{"compound": "LaBiTc2O10", "space_group": "P1", "system": "gap: HSE06, wavelength: 589, thickness: 500", "method": "r2SCAN with independent particles and HSE06's gap", "polarization anisotropy of the absorption onset [eV]": 0.10, "abs. coeff. (589 nm) [per μm]": 0.00, "maximum theoretical power conversion efficiency (PCE) of a solar absorber layer 500 nm thick [%]": 1.6, "ion-clamped dielectric constant within the independent-particle approximation (IPA)": 4.72, "Abbe number (νd)": 15.6}